| Crystal | System | Method | Remark | Result |
|---|---|---|---|---|
| oxygen vacancy near the a-La2O3/a-SiO2 interface | distance to interface 1 = 4.1 Å, in a-La2O3, La coordination number 4 | HSE06 hybrid DFT | one site in one model | total spin magnetisation in charge state +2 0.00 μ_B; shortest La···La separation across the vacancy, charge state +2 4.13 Å |
| one added water molecule, intact or split into two hydroxyls, in amorphous Ga-Zn oxide (Ga:Zn = 1:1) | mean of void-adjacent sites | HISS | a learned potential made the glass; not checked against measurements, and a related check on crystals missed | E(2 OH) − E(intact molecule) -0.41 eV |
| amorphous GeSe2 | one He atom, at one cell's bottleneck, in a ring of 10 Ge and 10 Se atoms, centred 2.5 Å from the nearest atom of the undisturbed glass, closest contact He to Se 2.70 Å, at the transition state | r²SCAN+rVV10 | a learned potential made the glass | harmonic vibrational frequency of the guest's highest mode with the glass atoms frozen 340 cm^-1; ω_harm of the guest (2nd highest mode, fixed host) 180 cm^-1 |
| shorted FeCAP made of (001)-oriented Pca21 ZrO2 and W(110) electrodes | 8 cation planes thick, bcc W strained to fit the film, abrupt single-domain model, polarization counted from cubic fluorite, with 1/2 F added for each outermost cation at its top interface, polarized away from the top interface | RPBE on r²SCAN+rVV10 geometries | not checked against measurements | Δ(E_CBM − EF) at the top interface relative to the stoichiometric termination -0.27 eV |